Computed values

According to r2SCAN+rVV10, the band of the torsion of OH bonded to Ta (mixed with the Ta-O stretch of OH bonded to Ta; the higher in wavenumber of 2 such; one mode per cell) at the reacting site before the step Ta-O-H* + HfCl4 → Ta-O-HfCl3* + HCl (earlier: TaCl5 binds at O-H and loses Cl as HCl, then H2O replaces the grafted group's Cl with OH, releasing HCl (four times)) on α-cristobalite SiO2(101) with 4.9 single silanols per nm² (1.6 nm² cell) (remark: such values missed their lab check in r2SCAN+rVV10; less sure, as it couples to atoms that were held) has a harmonic wavenumber of 767 cm-1.
According to RPBE//r2SCAN+rVV10, the etch step *TiI + *I → TiI2(g) (the Ti is an adatom, and takes I from the terrace) on (0001) surface of titanium carrying 3.4 I per nm² on the terrace (1.19 nm² cell) (remark: not checked against measurements; its electronic state is in doubt; r2SCAN+rVV10's magnetism here may be an artefact; the saddle may be that of another motion) has an activation barrier of -0.02 eV.
According to DFT-PBEsol, (Bi, H) co-doped anatase TiO2 (1 Bi_Ti + 1 H_i in 16 f.u.) (lowest arrangement found, stress-free, space group Pm, the ideal anatase cell's axes a ≤ b) (remark: the same calculation in r2SCAN+rVV10 missed its lab check) has a soft-mode frequency along a of 246 cm-1, a soft-mode frequency along b of 232 cm-1, a soft-mode frequency along c of 310 cm-1, a soft-mode share of the ionic permittivity along a of 0.20, a soft-mode share of the ionic permittivity along b of 0.34 and a soft-mode share of the ionic permittivity along c of 0.10.
According to r2SCAN ΔSCF on r2SCAN+rVV10 geometries, a surface Rh atom (bonded to 9 Rh, and to C and 2 Co of the adsorbate; 0.1 Å above the adsorbate-free surface's top heavy atom) beside intact adsorbed dicobalt hexacarbonyl tert-butylacetylene on pristine Rh(111) (coverage 1.01 per nm²) (remark: its lab check passed, but had no case like this; partly dissociated, with a bond stretched by over 18%; at best metastable, as a reacted form is lower) has a core-level Rh 3d5/2 binding energy (from the Fermi level, calibrated to one measured line) of 307.30 eV, a core-level Rh 3d5/2 binding-energy shift (relative to the substrate's own line) of 0.08 eV, an initial-state part of the Rh 3d5/2 shift (relative to the substrate's own line) of -0.09 eV and a final-state (screening) part of the Rh 3d5/2 shift (relative to the substrate's own line) of 0.17 eV.
At the DFT (LDA) level, a 2-QL In2S3 film (α-In2Se3 prototype) with AcBbA–BcCaB stacking and a tetrahedral–tetrahedral interface (at -2% biaxial strain, sites lettered from the bottom, anions in capitals) (remark: not checked against measurements; a layer's own planes slip at some shifts, so it may keep its form only by symmetry) shows an interlayer spacing between the facing atomic planes of 2.867 Å, an electrostatic potential step (vacuum above minus below) of -1.9 mV, an interlayer shear mode of rigid layers of 14.5 cm-1, an interlayer breathing mode of rigid layers of 25.5 cm-1 and a mean electrostatic potential at the upper layer's atoms minus the lower's of -4.2 mV.
According to PBEsol ΔSCF on HSE06 geometries, an O atom (bonded to 2 Si at 1.60 to 1.67 Å with an angle of 140°; 3.3 Å from the defect's centre; 0.4 Å into the amorphous SiO2 from the interface) at a Si dangling bond (backed by three Si, a centre of the Pb family) (charge -1; 0.6 Å into the Si0.75Ge0.25 from the interface) in a stack of SiO2 on Si0.75Ge0.25(110) strained to Si (remark: atoms' shifts narrowly missed their lab check; one small model of the interface) has a core-level O 1s binding-energy shift (relative to the mean line inside the amorphous SiO2 without the defect) of -1.45 eV, an initial-state part of the O 1s shift (relative to the mean line inside the amorphous SiO2 without the defect) of -0.42 eV and a final-state (screening) part of the O 1s shift (relative to the mean line inside the amorphous SiO2 without the defect) of -1.03 eV.
At the BEEF-vdW on rev-vdW-DF2 geometries level, an ordered monolayer of the thiol C11H22S (R-SH → RS* + ½ H2, R = undec-10-enyl) on pristine Al(111) (4.84 molecules per nm², 1 per cell) (remark: not checked against measurements) shows a work function of the uncoated surface of 4.32 eV.
According to ωB97X-D3(BJ), the gas-phase protolysis Pt(CH3)3Cp + HI → Pt(CH3)2CpI + CH4 has a reaction entropy at 298 K and 1 bar of -23.1 J/(mol K) and a zero-point contribution to the reaction enthalpy of 10.0 kJ/mol.
At the rev-vdW-DF2 level, subsurface interstitial C under the Ni-terminated δ-Ni2Si(100) surface (axes b < a < c, 1.9 C atoms/nm², most stable site up to 2.15 Å deep) shows a height of C above the clean surface's top atoms of -1.69 Å, a distance from C to the nearest Ni of 1.93 Å, a distance from C to the nearest Si of 2.01 Å and a Bader charge of C of -1.05 e.
At the LC-ωPBE-D3(BJ)/SMD//B3LYP-D4 with no outer waters level, the reaction [CuI(H2O)4]⁺ + I⁻ ⇌ [CuI2(H2O)3] + H2O in aqueous solution (remark: the same calculation in ωB97M-V/SMD missed its lab check; the method's mean absolute error on like measurements is 10.4 log units) shows a log10 of the binding constant at 25 °C of 6.8.
At the optB88-vdW//rev-vdW-DF2 level, the reaction Cu(cyclo[CCHCHCHCH])* → Cu* + cyclo[CCHCHCHCH]* on Al/Cu-terminated θ-CuAl2(101) (remark: this method puts whole depositions too far uphill) shows a reaction energy (each species adsorbed separately) of -0.19 eV.
According to PBE0-D3(BJ)/SMD//B3LYP-D4, the aqueous oxidation of the Ge-Si bond of GeH2(SiH3)-SiH3 (a cluster model of SiGe) by H2O2 (4 further explicit waters, etchant at 1 mol/L, multistep oxidation) (remark: this method missed its lab check; the change with temperature is unreliable; ωB97M-V's barriers for Ge and SiGe are far above those from measured etch rates) has a log10 of the Eyring rate per bond in s⁻¹ (80 °C, 1 mol/L of etchant) of -4.5.
At the rev-vdW-DF2 level, the reaction Ni(iPr-dad)2* → Ni(iPr-dad)* + iPr-dad* on Al-terminated NiAl(100) (iPr-dad: 1,4-diisopropyl-1,4-diazabutadiene) (remark: this method puts whole depositions too far uphill) shows a reaction energy (each species adsorbed separately) of -4.69 eV.
According to hybrid DFT (HSE06), a pair made of substitutional In and substitutional S in Si (charge 0, spin 1/2, about C3v symmetry, nucleus: Si with 4 Si at 2.35 to 2.37 Å, 3.76 Å from the atom with the most spin, mean of 6 alike) (remark: probably depends on the cell's size; the isotropic part lacks core polarization) has a principal ²⁹Si hyperfine value (smallest in size) of -17.3 MHz, a principal ²⁹Si hyperfine value (middle in size) of -18.4 MHz and a principal ²⁹Si hyperfine value (largest in size) of -20.7 MHz.
At the hybrid DFT (HSE06) level, Ti on Y's site in cubic Y2O3 (space group Ia-3) (on the Y site with 6 O neighbours at a mean 2.28 Å, net spin 1 μB at charge +2 and 0 μB at charge +1, in a metastable form at charge +1) shows a mass-weighted displacement ΔQ between the charge states (+2/+1) of 3.59 amu^½ Å and a largest displacement of an atom between the charge states (+2/+1) of 0.48 Å.
At the hybrid DFT (HSE06) level, C on N's site next to Mg on Al's site in wurtzite AlN (space group P63mc) (charge 0, spin 1, about Cs symmetry, nucleus: Al with 3 N at 1.85 to 1.88 Å and 1 C at 2.01 Å, 2.01 Å from the atom with the most spin, mean of 2 alike) (remark: the ground state is unsure) shows a quadrupole coupling eQVzz/h of ²⁷Al of 9.52 MHz, a field-gradient asymmetry η of 0.49, a net spin on the atom (in its Voronoi cell) of 0.060 electrons, a net p spin on the atom (in its PAW sphere) of 0.024 electrons and a net d spin on the atom (in its PAW sphere) of 0.018 electrons.
According to DFT (r2SCAN), La on Ag's site in Ag (space group Fm-3m) has a Bader charge of La of 1.46 e, a magnetic moment of La of 0 μB, a relaxation volume of 19.0 Å³ and a shortest La-Ag distance of 3.04 Å.
According to r2SCAN ΔSCF on HSE06 geometries, an N atom (bonded to 4 Ga at 1.91 to 1.97 Å; 2.4 Å from the defect's centre; 4.3 Å into the GaN from the interface at the Ga face (0001) of GaN) at interstitial H (charge -1; 2.9 Å into the GaN from the interface at the Ga face (0001) of GaN) in a stack of fully strained Al0.25Ga0.75N on (0001) GaN (remark: atoms' shifts narrowly missed their lab check; one small model of the interface; the alloy is an ordered stand-in) has a core-level N 1s binding-energy shift (relative to the mean line inside the GaN without the defect) of -0.76 eV.
At the HSE06 on r2SCAN geometries level, a Ga atom (bonded to 5 O; 2.97 Å from the defect) at interstitial H (charge +1; as a hydroxyl; nearest metals Ga at 2.3 Å, Ga at 2.5 Å, Ga at 2.6 Å, Ga at 3.0 Å and Ga at 3.2 Å) in amorphous indium gallium oxide with an atomic In:Ga ratio of 1:5 (remark: such values missed their lab check; a learned potential made the glass) shows a quadrupole coupling C_Q of ⁷¹Ga of -6.0 MHz.
According to HSE06 on r2SCAN geometries, an O atom (bonded to 2 In and 1 Ga; 2.70 Å from the defect) at an O vacancy with one H 2.5 Å away (charge -1; as H on metal; the missing O was bonded to 4 In; the metals nearest to the vacant site are In at 1.9 Å, In at 2.0 Å, In at 2.0 Å, In at 2.4 Å and In at 3.7 Å) in amorphous In-Ga-Zn oxide (In:Ga:Zn = 4:1:1) (remark: such values missed their lab check; a learned potential made the glass; the structure isn't a minimum in HSE06; it may ionize in a larger cell; metals trap two of the electrons, and in HSE06 such forms are almost never as stable as charge +1; includes a lasting rearrangement of the glass) has a quadrupole coupling C_Q of ¹⁷O of 6.37 MHz.
At the r2SCAN on r2SCAN+rVV10 geometries level, a substrate-free Hf0.5Zr0.5O2 film with a thickness of 8 cation layers, cut parallel to the (011) plane of the polar Pca21 crystal (polar axis c, Hf and Zr in alternate planes, with 1 × (O added as a peroxide) on each face per 37 Å² cell, faces named by its polarization as cut) (remark: not checked against measurements; the film left that phase as it relaxed, and what it became depends on the search; the bare film is only metastable) shows an energy change from the bare film (per O added as a peroxide, taking up O2, negative if favorable) of -0.757 eV.
According to harmonic transition-state theory on rev-vdW-DF2, the reaction NH3* → NH2* + H* on Al/Co-terminated CoAl(110) precovered with 3.3 I per nm² (0.91 nm² cell) (remark: this method missed its lab check on clean surfaces' barriers; any barrier to entering the layer is left out) has a log10 of the reaction probability per collision from the gas (300 °C, if the layer doesn't block it) of -1.4.
According to DD-PBE0 on HSE06 geometries, a pair made of a F-for-O substitution and a Mg-for-Al substitution in theta-Al2O3 (space group C2/m, No. 12) (charge +1, spin 1/2, on the O site with 3 Al at a mean 1.83 Å and the Al site with 6 O at a mean 1.93 Å, about C1 symmetry, nucleus: Al with 6 O at 1.87 to 1.98 Å, 1.98 Å from the atom with the most spin) (remark: HSE06, which gave the structure, may spread the hole too far; the isotropic part lacks core polarization) has an isotropic ²⁷Al hyperfine coupling a of -15.1 MHz and an axial ²⁷Al hyperfine coupling b (A∥ = a + 2b) of 1.11 MHz.
At the RPBE//rev-vdW-DF2 level, the reaction AlH3(N(CH3)3)* → AlH2(N(CH3)3)* + H* on Al-terminated Al3Ta(110) precovered with 7.2 Br per nm² (1.4 nm² cell) (remark: the layer has a lower arrangement that the search missed; the surface itself rearranges; may include a further rebuilding of the surface) shows an energy of the transition state relative to the gas-phase reactant of 1.22 eV.